DFT results

## ZnAuSb in P63mc, ε_biax = -3% in the (0001) plane
GGA-PBEsol results
density of states within about 0.2 eV of the Fermi level: 0.431 states/eV per atom
mean in-plane stress, positive in tension: -2.508 GPa